Simulation summary

## m-HfO2 (P21/c) with Zr on 25% of cation sites, layered dopant ordering in contiguous cation planes normal to the polar-phase c axis, Hf24Zr8O64 supercell, zero stress
PBEsol results
mean static permittivity (at fixed strain): 18.8
lowest principal static permittivity (at fixed strain): 15.4
middle principal static permittivity (at fixed strain): 19.4
highest principal static permittivity (at fixed strain): 21.6

## rutile TiO2 with 1 Al for Ti and 1 F for O in 8 formula units, lowest arrangement found, (110) film clamped to the lattice of MoO2, space group P1, the ideal rutile cell's axes a ≤ b
r2SCAN+rVV10 results
remark: this method missed its lab check; the cell is polar, so this may be a frozen ferroelectric's response; r2SCAN+rVV10 missed a lab check of how strain shifts anatase's soft mode; undoped rutile TiO2 comes out much too soft
soft-mode frequency along a: 93 cm-1
soft-mode frequency along b: 114 cm-1
soft-mode frequency along c: 139 cm-1
soft-mode share of the ionic permittivity along a: 0.11
soft-mode share of the ionic permittivity along b: 0.14
soft-mode share of the ionic permittivity along c: 0.11

## polar orthorhombic ZrO2 (space group 29) with cation-site Y at 6.25% and compensating O vacancies on 1.56% of the O sublattice, film orientation (111), biaxial strain +1%, one Zr30Y2O63 SQS, switching path: uniform, via Pbcm, oxygen through the cation planes
r2SCAN+rVV10 results
mean travel of the anions relative to the cations: 0.744 Å
effective charge of an anion over its travel: -2.01 e

## Al3Zr [Pm-3m], randomly placed Al vacancies, 5.8 per 100 lattice sites, or 8% of the Al sites
r2SCAN on PBEsol geometries results
density of states at the Fermi level: 0.29 states/(eV atom)

## reaction Ni(dmap)* + H* → Ni* + Hdmap* on Ni/Si-terminated NiSi(111), Hdmap: 1-dimethylamino-2-propanol, dmap: 1-dimethylamino-2-propoxide
r2SCAN+rVV10//rev-vdW-DF2 results
remark: the same calculation in rev-vdW-DF2 missed its lab check; the saddle is only one stage's, and another may be higher; a much lower path may exist; DFT didn't follow the whole path
activation barrier from the separately adsorbed reactants: 2.71 eV

## WClBr3⁻ + Br dissociation channel of electron attachment to an isolated WClBr4 molecule
PBE0-D3(BJ)//ωB97X-D3(BJ) results
remark: not checked against measurements
thermochemical threshold energy at 0 K: -0.12 eV

## amorphous indium zinc oxide with an atomic In:Zn ratio of 1:1, In atom (bonded to 6 O; 3.23 Å from the defect) at interstitial H (charge -1; as H on metal; nearest metals In at 1.8 Å, Zn at 2.3 Å, Zn at 2.7 Å, Zn at 2.9 Å and Zn at 3.0 Å)
r2SCAN results
remark: such values missed their lab check, which had only other elements; a learned potential made the glass; usually not the lowest form at this charge; includes a lasting rearrangement of the glass
quadrupole coupling C_Q of ¹¹⁵In: 233 MHz
field-gradient asymmetry η: 0.56

## gas-phase ion-pair formation e⁻ + MoMeF → MoF⁺ + CH3⁻ + e⁻
ωB97M-V//ωB97X-D3(BJ) results
remark: not checked against measurements
thermochemical threshold energy at 0 K: 10.25 eV

## amorphous mixed oxide of indium, gallium and zinc in the atomic proportions 1:3:6, Ga atom (bonded to 4 O; 2.25 Å from the defect) at interstitial H (charge -1; as H on metal; nearest metals Ga at 1.6 Å, Ga at 2.3 Å, Zn at 2.6 Å, Zn at 3.1 Å and Zn at 3.3 Å)
r2SCAN results
remark: not checked against measurements; a learned potential made the glass; usually not the lowest form at this charge; without the cell's charged background, about 0.2 eV higher per unit of positive charge; with the core hole its sign may differ
initial-state Ga 1s binding-energy shift (relative to its element's mean in the defect-free film): 0.07 eV
initial-state Ga 1s binding-energy shift (relative to the same atom without the defect): 0.03 eV

## rutile SnO2 [P42/mnm], C on O's site, charge -1, spin 1/2, about C2v symmetry, nucleus: O with 3 Sn at 2.04 to 2.11 Å, 3.0 Å from the atom with the most spin, mean of 4 alike
DD-PBE0 on HSE06 geometries results
isotropic ¹⁷O hyperfine coupling a: -1.45 MHz
axial ¹⁷O hyperfine coupling b (A∥ = a + 2b): -1.48 MHz
quadrupole coupling eQVzz/h of ¹⁷O: 6.47 MHz
net spin on the atom (in its Voronoi cell): 0.007 electrons

## amorphous SiO2 with 4.1 OH/nm², reaction Mo(C6H6)2 → Mo(C6H6)* + C6H6, 1.45 nm² surface unit cell, gas-phase pressure of 10 Pa
transition-state theory on rev-vdW-DF2//r2SCAN+rVV10 results
remark: this method missed its lab check on sticking probabilities; a lower path may exist; a structure isn't fully relaxed; one patch of a glass that a learned potential made; the adsorbed product is no minimum; the products lie above the transition state; the slab has a lower form; with estimated vibrations
log10 of the net rate per site in s⁻¹, ignoring competing reactions (150 °C): -23.8
log10 of the net rate per site in s⁻¹, ignoring competing reactions (250 °C): -18.7
log10 of the net rate per site in s⁻¹, ignoring competing reactions (350 °C): -15.2
log10 of the net rate per site in s⁻¹, ignoring competing reactions (450 °C): -12.7

## bare Mo(110) slab, reaction MoCl5 → MoCl4* + Cl* at a full inhibitor layer of butylamine (bound by BuNH2 → C4H10N* + ½ H2; 5.9 per nm²), less one molecule per cell,, simulation cell cross-section 1.54 nm²
optB88-vdW//r2SCAN+rVV10 results
remark: not checked against measurements; the top may be a constrained point on the way into the layer
transition-state energy (relative to the separated reactants): -1.10 eV

## gas-phase dissociative electron attachment e⁻ + GeCl2(OtBu) → GeCl(OtBu) + Cl⁻
ωB97M-V//ωB97X-D3(BJ) results
remark: not checked against measurements
thermochemical threshold energy at 0 K: -1.74 eV

## isolated neutral Be–Te atom pair, lowest state identified, atoms colliding head-on, vs. initial relative kinetic energy
scalar-relativistic r2SCAN results
remark: not checked against measurements
distance of closest approach (at 1000 eV): 0.3746 Å
distance of closest approach (at 3000 eV): 0.2333 Å

## B1 MgO, antimony dopant on a magnesium site, defects of charge +3 at 1 × 10²⁰ cm⁻³, no scattering by free electrons or holes
HSE06 (partly with r2SCAN force constants) + T-matrix and Boltzmann transport results
remark: the same calculation in r2SCAN missed its lab check on dopants that give free carriers; the defect's scattering is probably a little low
lattice thermal conductivity at 300 K (with only the defect's force-constant change): 44.4 W/(m K)

## Sc4Ru7Ge6 [Im-3m], r2SCAN structure
r2SCAN + Boltzmann transport with a constant relaxation time results
remark: this method missed its lab check on Hall coefficients for a constant mean free path; the mean Hall coefficient's sign depends on the scattering that is assumed
ordinary weak-field Hall coefficient at 295 K (negative if electron-like): -6.74 ×10⁻¹⁰ m³/C

## W(001)/orthorhombic Hf0.5Zr0.5O2/W(001) stack with 6.0 extra O atoms per nm², O atom (bonded to 2 Hf at 2.02 to 2.17 Å and 1 W at 2.07 Å; 2.5 Å from the defect's centre; 1.9 Å into the orthorhombic Hf0.5Zr0.5O2 from the electrode's outer plane that the polarization points away from) at interstitial O (in the electrode's outer plane that the polarization points away from) in a stack
LAK ΔSCF on r2SCAN geometries results
remark: atoms' shifts narrowly missed their lab check; one small model of the interface; the stack has a lower, rebuilt form; the shift's zero is unsure by a few tenths of an eV
core-level O 1s binding-energy shift (relative to the mean line 3 to 5.5 Å from the metal in the orthorhombic Hf0.5Zr0.5O2 without the defect): -0.74 eV

## I⁻ production by DEA to gas-phase CFBr2I with CFBr2 as the neutral fragment
PBE0-D3(BJ)//ωB97X-D3(BJ) results
remark: not checked against measurements
thermochemical threshold energy at 0 K: -1.18 eV

## gas-phase dissociative ionization e⁻ + HfCp2(OH)2 → HfCp(OH)2 + Cp⁺ + 2 e⁻
PBE0-D3(BJ)//ωB97X-D3(BJ) results
remark: not checked against measurements
thermochemical threshold energy at 0 K: 11.82 eV

## the Σ21 (541)[-111] symmetric tilt grain boundary in CsCl-type NiAl
r2SCAN results
radius of the largest interstitial hole, to the nearest nucleus: 1.87 Å

## monoclinic Ga2O3, carbon dopant on an oxygen site, 3-fold O site (2 tetrahedral Ga neighbors), q = 0, off-site C configuration, n_def = 1e20 cm⁻³, isotropic average
PBEsol (partly with r2SCAN force constants) + T-matrix and Boltzmann transport results
remark: the same calculation in r2SCAN missed its lab check; probably a little high, from the phonon mesh
reduction of the lattice thermal conductivity at 300 K: 11 %
added thermal resistivity at 300 K: 7.6 m K/kW

## a-Si3N4 slab terminated by NH2 (4.3 nm⁻²) and NH (4.3 nm⁻²), reaction N-H* + Ru(EtCp)2 → N-Ru(EtCp)* + EtCpH (Ru(EtCp)2 = bis(ethylcyclopentadienyl)ruthenium) at a full inhibitor layer of butylamine (bound by BuNH2 → C4H11N*; 1.7 per nm²), less one molecule per cell,, simulation cell cross-section 1.16 nm²
rev-vdW-DF2//r2SCAN+rVV10 results
remark: not checked against measurements; its edge-sharing tetrahedra may be unusually reactive; one patch of a glass that a learned potential made; the separated products may be too high; the slab has a lower form
reaction energy (from the separated reactants to the separated products): 1.43 eV

## rock-salt TaC, relaxed using the r2SCAN functional
r2SCAN + Boltzmann transport with a constant mean free path results
remark: this method missed its lab check
ordinary weak-field Hall coefficient at 295 K (negative if electron-like): -0.961 ×10⁻¹⁰ m³/C

## monoclinic HfO2 [P21/c], Si on Hf's site next to a vacancy of O, charge +1, spin 1/2, on the O site with 3 Hf at a mean 2.08 Å, about C1 symmetry, nucleus: Si with 4 O at 1.67 to 1.72 Å, part of the defect, 3.33 Å from the atom with the most spin
DD-PBE0 on HSE06 geometries results
remark: this charge is never the stable one
net spin on the atom (in its Voronoi cell): 0.013 electrons

## reaction Rh(acac)(cod)(g) + 53/2 O3(g) → Rh(s) + 13 CO2(g) + 7 H2(g) + 53/2 O2(g) + 5/2 H2O(g), acac: acetylacetonate, cod: 1,5-cyclooctadiene
r2SCAN+rVV10//rev-vdW-DF2 results
remark: this method missed its lab check, putting depositions too far uphill
electronic reaction energy: -98.59 eV
reaction free energy with each gas at 1 bar (200 °C): -113.80 eV
reaction free energy with each gas at 1 bar (300 °C): -116.78 eV
reaction free energy with each gas at 1 bar (400 °C): -119.73 eV

## transition state of the gas-phase reaction CoCp(CO) + C6H5OH → CoH(OC6H5)Cp(CO), triplet path; second reactant: a molecular model of a phenolic hydroxyl; surface modeled: an oxidised carbon mask, or a resist
ωB97X-D3(BJ) results
magnitude of the imaginary frequency: 926 cm-1
total Hirshfeld charge on the first reactant's atoms: 0.21 e
net spin population on the first reactant's atoms: 1.98

## bilayer of α-In2Se3 (fourfold side down) in AbBcA CbBaC stacking, stacking order: bottom → top, anions: uppercase
rev-vdW-DF2 with spin-orbit coupling results
remark: not checked against measurements; rough, as the gap is nearly or fully closed; a layer's own planes slip at some shifts, so it may keep its form only by symmetry
valence band maximum relative to the vacuum above (at 0.30 of the way from Γ to M): -6.458 eV
share of the valence band maximum on layer 1 from the bottom: 0.00 %
share of the valence band maximum on layer 2 from the bottom: 100 %
conduction band minimum relative to the vacuum above (at 0.04 of the way from Γ to K): -6.440 eV
share of the conduction band minimum on layer 1 from the bottom: 2 %
share of the conduction band minimum on layer 2 from the bottom: 98 %

## porous organosilicate glass (SiCOH) with a CH3:Si ratio of 2:3 (Si27C18O45H54 model), one HF molecule, lowest-energy interstitial site of one cell, centre 2.65 Å from the nearest pristine host atom, shortest contact with the host H···O 1.66 Å, static configuration
r2SCAN+rVV10 results
remark: the glass is a bond-switching model
Bader charge of the molecule: -0.04 e
bond length in the molecule: 0.954 Å
largest displacement of an atom of the glass: 0.15 Å
strain energy of the glass: 0.04 eV

## Ti(C2H4)F3 on Al-terminated Al3Ti(110)
r2SCAN+rVV10//rev-vdW-DF2 results
remark: the same calculation in rev-vdW-DF2 missed its lab check
formation energy (against Ti(s), CH4(g), HF(g) and H2(g)): -4.85 eV

## one Au atom on free-standing monolayer h-BN with a six-atom hole (one ring)
RPBE on r2SCAN+rVV10 geometries results
remark: the same calculation in r2SCAN+rVV10 missed its lab check
binding energy (at its deepest site, against the free atom, positive if bound): 3.21 eV
energy relative to an adatom on the pristine sheet (at its deepest site): -3.40 eV

## the gas-phase dissociative electron attachment e⁻ + GeMe(OH)2 → Ge(OH)2⁻ + CH3
r2SCAN-D4//ωB97X-D3(BJ) results
remark: not checked against measurements
thermochemical threshold energy at 0 K: 0.80 eV

## gas-phase reaction Ti(OEt)4 + HF → TiF(OEt)3 + EtOH
CCSD(T)//PBE0-D3(BJ) results
remark: not checked against measurements
reaction enthalpy at 298 K: -37.5 kJ/mol